Relaxed structures from a DFT study of these cases:
- C on Ga's site with added H near the interface of SiO2 on the polar faces of GaN
- C on Ga's site near the interface of SiO2 on the polar faces of GaN

They can include metastable forms and reference structures, such as a clean host or a free molecule. Learned potentials proposed many of the starting structures, and made any amorphous part.

A periodic cell (CGa78H7N75O73Si33, charge +1, net moment 1 μB), relaxed in r2SCAN:
267
Lattice="11.4786 0 0 -0.4415 11.4701 0 0.483 -0.349 25.1699" pbc="T T T"
N 2.29 8.849 0.426
N 8.454 7.2 0.503
N 4.589 11.118 0.591
N 9.373 4.182 0.702
N 6.243 4.879 0.738
N 3.21 5.734 0.706
N 0.108 6.48 0.711
N 5.404 8.012 0.673
N 1.878 0.461 0.849
N 10.7 9.563 0.826
N 7.717 10.361 0.837
N 10.308 1.19 0.908
N 7.19 1.928 0.898
N 1 3.469 0.851
N 4.101 2.727 0.966
Ga 1.87 7.063 1.248
Ga 10.245 7.735 1.244
Ga 4.06 9.352 1.185
Ga 3.711 0.885 1.333
Ga 8.006 5.433 1.255
Ga 4.987 6.198 1.343
Ga 7.197 8.552 1.296
Ga 1.019 10.09 1.31
Ga 6.751 0.115 1.371
Ga 8.97 2.431 1.434
Ga 2.753 3.999 1.43
Ga 11.113 4.741 1.356
Ga 0.556 1.704 1.501
Ga 5.871 3.187 1.519
Ga 9.448 10.891 1.49
N 1.884 7.045 3.243
N 10.24 7.777 3.243
N 4.072 9.325 3.191
N 6.743 0.124 3.341
N 3.667 0.893 3.327
N 11.136 4.723 3.322
N 8.048 5.495 3.253
N 4.972 6.249 3.288
N 7.187 8.54 3.253
N 1.008 10.071 3.279
N 0.572 1.678 3.427
N 8.941 2.436 3.395
N 5.856 3.192 3.439
N 2.755 3.977 3.37
N 9.409 10.846 3.421
Ga 5.401 8.052 3.838
Ga 3.203 5.772 3.927
Ga 0.106 6.524 3.896
Ga 8.494 7.262 3.916
Ga 2.336 8.815 3.906
Ga 10.732 9.54 3.943
Ga 4.533 11.081 3.935
Ga 1.903 0.376 3.959
Ga 10.278 1.169 4.025
Ga 7.179 1.903 4.006
Ga 4.072 2.678 3.997
Ga 0.99 3.475 3.996
Ga 9.364 4.241 3.956
Ga 6.303 5 3.961
Ga 7.625 10.316 3.952
N 5.412 8.053 5.792
N 1.889 0.374 5.922
N 0.992 3.461 5.937
N 9.356 4.246 5.916
N 6.286 5.013 5.923
N 3.22 5.766 5.889
N 0.107 6.524 5.882
N 8.481 7.28 5.896
N 2.345 8.821 5.884
N 10.74 9.553 5.908
N 7.619 10.318 5.925
N 4.539 11.081 5.916
N 10.274 1.155 5.983
N 7.157 1.921 5.953
N 4.067 2.685 5.96
Ga 8.928 2.451 6.535
Ga 11.136 4.728 6.524
Ga 4.978 6.313 6.496
Ga 1.888 7.034 6.489
Ga 10.243 7.79 6.533
Ga 7.136 8.538 6.497
Ga 4.123 9.288 6.49
Ga 9.399 10.807 6.544
Ga 6.745 0.132 6.557
Ga 3.648 0.878 6.553
Ga 0.589 1.666 6.563
Ga 5.843 3.23 6.552
Ga 2.749 3.997 6.552
Ga 8.039 5.509 6.58
Ga 1.014 10.072 6.568
N 1.903 7.035 8.423
N 6.757 0.149 8.524
N 3.676 0.831 8.516
N 0.61 1.652 8.529
N 8.908 2.45 8.466
N 5.825 3.307 8.511
N 2.758 4.047 8.503
N 11.132 4.708 8.473
N 5.063 6.63 8.507
N 10.17 7.797 8.498
N 6.832 8.46 8.511
N 4.365 9.073 8.508
N 9.381 10.754 8.506
N 8.014 5.511 8.553
N 1.063 10.048 8.557
C 5.421 8.049 8.764
Ga 10.247 1.149 9.008
Ga 0.115 6.52 8.993
Ga 7.146 1.977 9.133
Ga 4.055 2.71 9.061
Ga 9.362 4.217 9.128
Ga 2.403 8.738 9.144
Ga 4.591 11.046 9.139
Ga 1.917 0.373 9.229
Ga 0.984 3.466 9.182
Ga 3.239 5.844 9.183
Ga 8.394 7.284 9.209
Ga 10.746 9.52 9.207
Ga 7.589 10.301 9.181
Ga 6.248 5.086 9.253
H 5.519 7.964 10.594
N 10.222 1.172 10.885
N 3.978 2.745 10.943
N 0.221 6.522 10.856
N 7.114 1.946 11.081
N 9.346 4.207 11.066
N 3.256 5.777 11.101
N 2.399 8.789 11.08
N 7.72 10.328 11.124
N 4.535 11.119 11.115
N 0.896 3.429 11.207
N 8.474 7.279 11.179
N 10.787 9.476 11.244
N 1.925 0.396 11.282
N 6.195 4.971 11.26
Ga 11.098 4.842 11.605
N 5.476 8.048 11.638
Ga 4.101 9.356 11.632
Ga 6.799 0.15 11.72
Ga 3.744 1.038 11.741
Ga 0.426 1.565 11.697
Ga 8.917 2.413 11.661
Ga 5.71 3.112 11.724
Ga 10.336 7.585 11.664
Ga 9.53 10.898 11.675
Ga 2.715 3.996 11.781
Ga 8.007 5.445 11.777
Ga 1.892 6.992 11.778
Ga 1.09 10.024 11.903
Ga 7.319 8.622 12.028
Ga 4.894 6.202 12.108
O 10.61 6.061 13.041
O 10.941 0.316 13.181
O 4.887 2.033 13.201
H 2.754 3.99 13.307
H 1.694 6.915 13.288
O 8.931 1.997 13.42
O 6.197 11.224 13.443
O 8.172 5.324 13.563
O 1.533 9.752 13.628
O 7.538 8.951 13.793
O 4.804 6.225 13.914
Si 9.599 5.591 14.249
Si 9.824 0.95 14.259
Si 7.101 10.366 14.468
Si 4.962 2.434 14.81
O 8.487 11.182 14.802
O 6.081 3.626 14.862
O 10.149 4.255 14.943
O 3.216 8.074 14.87
Si 2.413 9.481 14.942
O 3.561 10.639 14.963
Si 3.92 6.651 15.198
O 3.514 2.95 15.308
O 9.627 6.832 15.282
O 2.761 5.517 15.415
O 10.604 1.701 15.45
O 5.423 1.206 15.74
O 0.984 3.511 15.702
O 6.106 10.254 15.752
Si 10.895 3.222 15.939
Si 2.491 4.021 15.972
O 7.367 5.848 16.027
Si 4.734 11.09 15.999
Si 6.778 4.318 16.16
O 1.537 9.53 16.282
Si 8.519 6.944 16.447
O 4.767 6.807 16.604
O 7.904 3.301 16.707
O 8.187 8.521 16.668
O 10.509 9.856 16.854
O 5.613 4.445 17.284
O 10.346 3.36 17.47
Si 0.504 9.573 17.503
Si 9.032 9.641 17.499
O 4.207 10.819 17.499
O 2.653 4.045 17.555
O 8.128 10.969 17.687
Si 5.27 5.92 17.892
O 9.118 6.458 17.869
Si 8.818 3.2 18.053
O 0.533 8.15 18.296
O 0.928 10.777 18.52
O 6.608 6.412 18.707
O 8.576 1.812 18.825
Si 2.747 4.836 18.947
Si 4.877 -0.178 19.035
Si 8.017 0.308 18.995
O 4.071 5.779 18.956
O 9.382 9.177 19.017
O 6.425 0.261 19.135
O 8.36 4.353 19.104
Si 8.145 5.961 19.073
O 1.459 5.785 19.186
O 4.002 1.162 19.306
Si 1.002 7.284 19.588
O 2.88 3.649 20.01
O 4.032 10.038 20.008
Si 1.198 -0.158 20.051
O 2.284 8.025 20.234
O 1.641 1.381 20.282
Si 3.115 2.087 20.311
O 8.15 11.067 20.342
Si 9.434 10.092 20.363
O 8.613 6.617 20.463
O 10.698 11.09 20.469
O 11.247 7.128 20.65
Si 2.874 9.361 20.934
O 1.678 10.443 21.049
Si 9.787 7.359 21.298
O 9.491 8.944 21.485
O 3.936 2.181 21.698
O 5.352 0.032 22.318
O 3.242 8.925 22.466
Si 4.831 1.462 22.81
O 9.678 6.745 22.823
O 5.734 8.95 23.391
O 4.917 4.454 23.503
O 11.065 4.568 23.541
O 2.32 5.035 23.549
O 1.11 7.64 23.501
O 6.047 2.221 23.582
O 9.765 2.213 23.624
O 8.364 4.409 23.63
O 6.978 6.552 23.641
O 1.123 1.192 23.734
O 7.793 -0.254 23.794
O 4.278 6.898 23.788
O 8.322 8.625 23.832
Si 2.276 8.696 23.765
O 9.92 10.643 23.824
Ga 5.607 10.69 23.757
Ga 0.754 5.889 23.91
Si 8.533 7.038 23.928
O 1.623 10.192 23.871
O 3.708 1.002 23.963
Si 9.788 3.754 24.042
Ga 6.604 3.991 23.953
Ga 10.857 0.886 24.096
Si 3.771 5.372 24.074
Si 5.737 7.548 24.067
Si 8.45 10.163 24.233
Si 2.306 0.269 24.255
H 7.645 1.551 25.04
H 1.491 3.063 24.997
H 11.127 9.338 24.978
H 4.668 2.407 25.12

A periodic cell (CGa78H7N75O73Si33, charge +2), relaxed in HSE06:
267
Lattice="11.4786 0 0 -0.4415 11.4701 0 0.483 -0.349 25.1699" pbc="T T T"
N 2.297 8.859 0.439
N 8.46 7.211 0.51
N 4.594 11.129 0.607
N 9.379 4.193 0.715
N 6.247 4.887 0.75
N 3.216 5.743 0.717
N 0.114 6.489 0.722
N 5.41 8.02 0.69
N 10.706 9.573 0.836
N 1.885 0.468 0.862
N 10.311 1.2 0.919
N 7.194 1.938 0.912
N 1.006 3.478 0.861
N 7.722 10.367 0.858
N 4.106 2.735 0.976
Ga 8.01 5.442 1.247
Ga 1.875 7.073 1.245
Ga 10.252 7.744 1.241
Ga 4.065 9.364 1.181
Ga 3.715 0.895 1.334
Ga 4.992 6.205 1.342
Ga 7.205 8.559 1.292
Ga 1.024 10.099 1.306
Ga 6.756 0.125 1.37
Ga 8.976 2.442 1.435
Ga 2.758 4.006 1.429
Ga 11.12 4.75 1.356
Ga 0.56 1.713 1.499
Ga 5.875 3.196 1.522
Ga 9.456 10.902 1.49
N 10.244 7.787 3.249
N 4.075 9.337 3.201
N 3.671 0.905 3.336
N 11.141 4.733 3.328
N 8.053 5.505 3.259
N 4.974 6.258 3.297
N 1.887 7.055 3.25
N 7.193 8.55 3.262
N 1.012 10.081 3.284
N 6.747 0.135 3.35
N 0.577 1.688 3.43
N 8.946 2.447 3.4
N 5.86 3.203 3.447
N 2.759 3.987 3.376
N 9.414 10.856 3.427
Ga 5.405 8.064 3.81
Ga 6.311 5.007 3.95
Ga 3.201 5.78 3.917
Ga 0.108 6.532 3.889
Ga 8.502 7.269 3.906
Ga 2.334 8.825 3.895
Ga 10.737 9.55 3.938
Ga 7.632 10.331 3.938
Ga 4.537 11.098 3.923
Ga 1.905 0.387 3.954
Ga 10.284 1.18 4.02
Ga 7.185 1.916 4.001
Ga 4.075 2.689 3.994
Ga 0.993 3.483 3.991
Ga 9.37 4.25 3.951
N 5.414 8.064 5.786
N 1.893 0.383 5.922
N 0.996 3.472 5.936
N 9.359 4.256 5.915
N 6.289 5.027 5.93
N 3.221 5.777 5.896
N 0.106 6.534 5.881
N 8.483 7.289 5.904
N 2.345 8.829 5.891
N 10.744 9.561 5.908
N 7.622 10.328 5.931
N 4.544 11.093 5.923
N 10.278 1.165 5.983
N 7.161 1.935 5.952
N 4.072 2.697 5.963
Ga 4.976 6.315 6.432
Ga 7.148 8.551 6.434
Ga 4.116 9.306 6.426
Ga 6.751 0.15 6.548
Ga 3.645 0.893 6.547
Ga 8.934 2.462 6.528
Ga 5.845 3.238 6.547
Ga 2.749 4.001 6.548
Ga 11.139 4.736 6.519
Ga 1.881 7.041 6.481
Ga 10.25 7.802 6.529
Ga 9.409 10.819 6.537
Ga 0.593 1.677 6.557
Ga 8.047 5.514 6.577
Ga 1.012 10.088 6.565
N 1.895 7.042 8.415
N 6.765 0.17 8.512
N 3.68 0.841 8.509
N 0.619 1.661 8.524
N 8.915 2.459 8.46
N 5.828 3.324 8.507
N 2.761 4.058 8.499
N 11.137 4.715 8.467
N 8.021 5.516 8.548
N 5.081 6.708 8.537
N 10.168 7.809 8.496
N 6.776 8.459 8.544
N 4.411 9.047 8.53
N 9.384 10.762 8.5
C 5.424 8.068 8.591
N 1.065 10.059 8.552
Ga 10.257 1.162 9
Ga 0.106 6.523 8.992
Ga 7.156 1.997 9.127
Ga 4.059 2.724 9.058
Ga 9.375 4.22 9.124
Ga 2.371 8.737 9.142
Ga 4.608 11.093 9.136
Ga 1.921 0.383 9.232
Ga 0.984 3.471 9.182
Ga 3.205 5.848 9.182
Ga 8.416 7.269 9.214
Ga 10.746 9.53 9.211
Ga 7.601 10.351 9.182
Ga 6.279 5.077 9.264
H 5.577 7.9 10.619
N 10.229 1.181 10.872
N 3.984 2.751 10.935
N 0.223 6.53 10.852
N 7.117 1.956 11.07
N 9.351 4.218 11.057
N 3.266 5.787 11.088
N 2.41 8.801 11.064
N 7.728 10.339 11.111
N 4.541 11.126 11.095
N 0.897 3.437 11.203
N 8.478 7.291 11.168
N 10.793 9.483 11.24
N 1.933 0.406 11.277
N 6.199 4.98 11.255
Ga 8.924 2.422 11.648
Ga 11.1 4.852 11.608
N 5.488 8.047 11.623
Ga 4.116 9.361 11.596
Ga 6.807 0.163 11.715
Ga 3.75 1.048 11.741
Ga 0.429 1.571 11.696
Ga 5.712 3.115 11.723
Ga 10.343 7.592 11.671
Ga 9.542 10.912 11.67
Ga 2.717 4 11.77
Ga 8.018 5.453 11.779
Ga 1.897 7.001 11.768
Ga 1.097 10.036 11.907
Ga 7.331 8.637 12.027
Ga 4.894 6.2 12.121
O 10.599 6.081 13.033
O 10.945 0.339 13.162
O 4.883 2.044 13.192
H 2.776 4.011 13.299
H 1.7 6.925 13.282
O 8.934 2 13.399
O 6.186 11.207 13.421
O 8.18 5.333 13.556
O 1.556 9.747 13.618
O 7.541 8.964 13.782
O 4.792 6.251 13.914
Si 9.826 0.963 14.246
Si 9.6 5.599 14.254
Si 7.098 10.376 14.459
Si 4.95 2.434 14.811
O 8.485 11.194 14.766
O 6.068 3.623 14.872
O 10.165 4.262 14.926
O 3.186 8.058 14.891
Si 2.405 9.474 14.954
O 3.563 10.616 14.978
Si 3.907 6.645 15.21
O 3.499 2.944 15.295
O 9.617 6.829 15.292
O 10.602 1.711 15.433
O 2.76 5.5 15.397
O 5.406 1.197 15.722
O 0.98 3.507 15.706
O 6.111 10.267 15.741
Si 10.892 3.226 15.936
Si 2.485 4.014 15.973
O 7.364 5.836 16.027
Si 4.732 11.085 16.005
Si 6.771 4.311 16.173
O 1.51 9.539 16.274
Si 8.51 6.932 16.459
O 4.756 6.789 16.61
O 7.896 3.296 16.712
O 8.18 8.505 16.684
O 10.494 9.839 16.859
O 5.608 4.439 17.293
O 10.334 3.357 17.459
Si 0.489 9.567 17.506
Si 9.024 9.627 17.513
O 4.225 10.823 17.507
O 2.652 4.054 17.551
O 8.121 10.953 17.696
Si 5.264 5.91 17.902
O 9.107 6.439 17.874
Si 8.813 3.192 18.055
O 0.541 8.145 18.296
O 0.907 10.774 18.518
O 6.604 6.398 18.712
O 8.578 1.802 18.818
Si 4.886 -0.185 19.047
Si 8.019 0.301 19.001
Si 2.743 4.831 18.95
O 4.067 5.769 18.964
O 9.385 9.175 19.027
O 8.357 4.339 19.11
Si 8.138 5.945 19.08
O 6.431 0.253 19.154
O 1.456 5.778 19.193
O 4.01 1.151 19.321
Si 1 7.278 19.588
O 2.874 3.634 20
O 4.035 10.029 20.012
Si 1.196 -0.167 20.05
O 2.283 8.013 20.237
O 1.646 1.368 20.286
Si 3.115 2.079 20.312
O 8.159 11.07 20.347
Si 9.436 10.09 20.369
O 8.612 6.604 20.465
O 10.702 11.08 20.485
O 11.242 7.13 20.649
Si 2.873 9.349 20.928
O 1.679 10.428 21.037
Si 9.781 7.358 21.292
O 9.48 8.939 21.487
O 3.929 2.186 21.704
O 5.359 0.056 22.335
O 3.239 8.923 22.464
Si 4.827 1.481 22.817
O 9.669 6.755 22.824
O 5.728 8.964 23.421
O 4.932 4.49 23.508
O 1.119 7.649 23.529
O 6.032 2.245 23.597
O 9.771 2.229 23.644
O 11.066 4.585 23.561
O 2.331 5.045 23.567
O 8.37 4.427 23.658
O 6.977 6.565 23.656
O 7.797 -0.242 23.833
O 1.126 1.195 23.762
O 4.276 6.919 23.814
Si 2.287 8.702 23.769
Ga 5.615 10.706 23.76
Ga 0.765 5.897 23.914
Si 8.533 7.047 23.93
O 8.315 8.634 23.855
O 1.645 10.2 23.887
O 9.92 10.649 23.856
O 3.712 1.016 23.977
Ga 6.608 4.005 23.951
Ga 10.858 0.895 24.098
Si 9.794 3.769 24.053
Si 3.779 5.389 24.082
Si 5.74 7.559 24.081
Si 2.316 0.277 24.267
Si 8.452 10.169 24.253
H 1.497 3.07 25.009
H 11.13 9.349 24.991
H 7.649 1.56 25.056
H 4.678 2.407 25.131

A periodic cell (CGa78H7N75O73Si33, charge +2), relaxed in HSE06:
267
Lattice="11.4786 0 0 -0.4415 11.4701 0 0.483 -0.349 25.1699" pbc="T T T"
N 8.467 7.214 0.519
N 2.314 8.858 0.45
N 4.604 11.124 0.619
N 9.389 4.196 0.718
N 3.226 5.744 0.727
N 0.125 6.494 0.735
N 5.419 8.02 0.701
N 6.256 4.889 0.754
N 1.902 0.467 0.863
N 10.32 1.196 0.923
N 7.208 1.933 0.911
N 1.013 3.478 0.858
N 10.722 9.572 0.85
N 7.731 10.36 0.87
N 4.116 2.727 0.971
Ga 4.081 9.359 1.208
Ga 3.73 0.889 1.349
Ga 8.02 5.445 1.258
Ga 1.887 7.077 1.262
Ga 10.259 7.744 1.258
Ga 7.208 8.554 1.318
Ga 1.044 10.096 1.319
Ga 6.768 0.121 1.383
Ga 8.987 2.444 1.434
Ga 2.768 4.001 1.424
Ga 11.13 4.752 1.362
Ga 5.003 6.208 1.36
Ga 0.572 1.711 1.494
Ga 5.885 3.192 1.513
Ga 9.466 10.899 1.5
N 4.103 9.326 3.23
N 3.69 0.893 3.346
N 11.155 4.739 3.332
N 8.067 5.514 3.265
N 4.986 6.255 3.312
N 1.902 7.064 3.266
N 10.25 7.786 3.268
N 7.195 8.545 3.288
N 1.039 10.071 3.3
N 6.765 0.129 3.36
N 0.593 1.683 3.425
N 8.964 2.454 3.397
N 5.873 3.194 3.434
N 2.769 3.977 3.366
N 9.429 10.852 3.436
Ga 6.325 4.997 3.948
Ga 3.209 5.77 3.919
Ga 0.124 6.537 3.899
Ga 8.505 7.276 3.94
Ga 5.418 8.046 3.882
Ga 2.371 8.825 3.936
Ga 10.758 9.548 3.944
Ga 4.559 11.085 3.949
Ga 1.92 0.383 3.953
Ga 10.298 1.183 4.011
Ga 7.203 1.914 3.991
Ga 4.09 2.686 3.983
Ga 1.002 3.481 3.983
Ga 9.382 4.258 3.953
Ga 7.647 10.322 3.959
N 1.907 0.38 5.921
N 7.193 1.934 5.937
N 0.991 3.466 5.926
N 9.374 4.274 5.919
N 6.315 4.992 5.904
N 3.208 5.751 5.874
N 0.126 6.544 5.896
N 8.482 7.308 5.947
N 5.427 8.014 5.876
N 2.407 8.836 5.947
N 10.775 9.562 5.915
N 7.646 10.323 5.944
N 4.574 11.084 5.946
N 10.295 1.173 5.972
N 4.084 2.692 5.95
Ga 6.786 0.158 6.539
Ga 3.663 0.89 6.525
Ga 0.607 1.674 6.546
Ga 8.957 2.475 6.515
Ga 5.866 3.216 6.527
Ga 2.744 3.982 6.529
Ga 11.153 4.746 6.517
Ga 4.97 6.229 6.485
Ga 1.914 7.039 6.487
Ga 10.263 7.808 6.534
Ga 7.136 8.568 6.541
Ga 9.439 10.828 6.517
Ga 8.043 5.521 6.576
Ga 4.195 9.299 6.555
Ga 1.047 10.083 6.568
N 4.92 6.094 8.446
N 1.939 7.045 8.435
N 6.823 0.206 8.505
N 3.662 0.88 8.489
N 0.635 1.659 8.516
N 8.954 2.494 8.453
N 5.848 3.224 8.49
N 2.698 3.977 8.484
N 11.146 4.739 8.476
N 10.199 7.827 8.507
N 9.48 10.82 8.481
N 7.995 5.547 8.564
N 6.932 8.657 8.608
N 4.517 9.262 8.642
N 1.094 10.068 8.565
H 5.104 7.02 8.799
Ga 10.299 1.205 8.996
Ga 4.053 2.722 9.037
Ga 0.131 6.543 8.996
Ga 7.206 2.005 9.107
Ga 9.376 4.261 9.118
Ga 4.63 11.255 9.124
Ga 1.932 0.395 9.233
Ga 0.962 3.454 9.172
Ga 6.258 4.956 9.234
Ga 3.166 5.717 9.155
Ga 8.443 7.306 9.215
Ga 2.364 8.744 9.168
Ga 10.78 9.549 9.211
Ga 7.736 10.481 9.169
C 5.701 8.767 9.293
N 5.663 8.53 10.608
N 10.267 1.228 10.871
N 3.991 2.771 10.922
N 0.233 6.552 10.864
N 7.157 1.994 11.052
N 9.351 4.248 11.058
N 3.208 5.766 11.082
N 2.415 8.804 11.096
N 7.813 10.468 11.095
N 4.562 11.243 11.086
N 0.888 3.447 11.219
N 8.502 7.3 11.165
N 10.815 9.504 11.246
N 1.949 0.419 11.292
N 6.204 4.951 11.273
Ga 4.133 9.441 11.304
Ga 8.951 2.447 11.649
Ga 11.097 4.875 11.606
Ga 6.84 0.218 11.699
Ga 0.449 1.588 11.719
Ga 5.73 3.071 11.716
Ga 10.357 7.616 11.681
Ga 9.6 10.962 11.673
Ga 3.748 1.079 11.761
Ga 2.684 3.959 11.76
Ga 8.016 5.477 11.783
Ga 1.895 7.008 11.796
Ga 7.344 8.717 11.76
Ga 1.11 10.055 11.94
Ga 4.773 5.87 12.138
O 10.595 6.085 13.041
O 11 0.375 13.164
O 4.857 2.062 13.192
H 2.893 4.029 13.281
H 1.7 6.926 13.307
O 6.626 -0.072 13.425
O 8.932 1.966 13.39
O 7.183 8.956 13.544
O 8.171 5.32 13.557
O 1.463 9.732 13.663
O 4.774 6.453 13.807
Si 9.816 0.916 14.226
Si 9.592 5.585 14.25
Si 7.017 10.377 14.339
O 8.509 11.051 14.601
Si 4.929 2.423 14.815
O 6.017 3.644 14.872
O 10.149 4.235 14.905
O 3.101 8.057 14.967
Si 2.357 9.493 14.973
O 3.536 10.617 14.957
Si 3.882 6.671 15.179
O 3.466 2.895 15.298
O 2.807 5.448 15.282
O 9.603 6.811 15.293
O 10.534 1.666 15.454
O 5.397 1.192 15.724
O 0.955 3.476 15.665
O 6.092 10.258 15.665
Si 10.864 3.193 15.918
Si 2.46 3.999 15.931
O 7.347 5.824 16.027
Si 4.719 11.073 15.977
Si 6.752 4.301 16.175
O 1.49 9.604 16.306
Si 8.493 6.922 16.458
O 4.754 6.752 16.562
O 7.879 3.278 16.689
O 8.159 8.498 16.655
O 10.462 9.848 16.849
O 5.599 4.42 17.306
O 10.318 3.351 17.442
O 2.605 4.115 17.503
Si 0.451 9.59 17.52
Si 8.989 9.627 17.494
O 4.235 10.792 17.483
O 8.071 10.946 17.667
Si 5.247 5.9 17.886
O 9.088 6.444 17.876
Si 8.795 3.182 18.037
O 0.514 8.158 18.293
O 0.851 10.792 18.539
O 6.582 6.398 18.697
O 8.562 1.792 18.796
Si 2.712 4.842 18.928
O 4.038 5.782 18.936
Si 4.86 -0.193 19.024
Si 7.986 0.297 18.982
O 9.355 9.185 19.011
O 6.398 0.268 19.142
O 8.331 4.332 19.083
Si 8.116 5.94 19.075
O 1.428 5.785 19.191
O 3.963 1.135 19.274
Si 0.973 7.287 19.586
O 2.856 3.62 19.947
O 4.006 10.03 19.997
Si 1.163 -0.164 20.078
O 2.263 8.013 20.229
O 1.631 1.365 20.315
Si 3.104 2.07 20.293
O 8.126 11.068 20.325
Si 9.403 10.09 20.363
O 8.59 6.587 20.463
O 10.668 11.079 20.511
O 11.214 7.14 20.642
Si 2.855 9.346 20.927
O 1.653 10.416 21.044
Si 9.753 7.353 21.292
O 9.433 8.931 21.473
O 3.957 2.183 21.659
O 5.364 0.051 22.339
O 3.241 8.912 22.453
Si 4.834 1.484 22.8
O 9.657 6.755 22.822
O 5.728 8.966 23.429
O 4.938 4.499 23.511
O 1.132 7.65 23.538
O 9.788 2.233 23.646
O 6.038 2.253 23.576
O 11.071 4.597 23.564
O 2.339 5.045 23.577
O 8.377 4.427 23.66
O 6.978 6.566 23.667
O 7.802 -0.244 23.843
O 1.13 1.184 23.764
O 4.277 6.926 23.825
Si 2.307 8.697 23.776
Ga 5.618 10.709 23.772
Ga 0.776 5.901 23.929
Si 8.533 7.048 23.942
O 8.315 8.634 23.859
O 1.674 10.199 23.889
O 9.923 10.643 23.862
O 3.71 1.037 23.955
Ga 6.614 4.01 23.955
Ga 10.863 0.889 24.105
Si 9.803 3.773 24.058
Si 3.787 5.394 24.094
Si 5.744 7.563 24.095
Si 2.33 0.277 24.268
Si 8.456 10.165 24.266
H 1.5 3.073 25.006
H 11.148 9.345 25.005
H 7.668 1.546 25.056
H 4.68 2.39 25.125
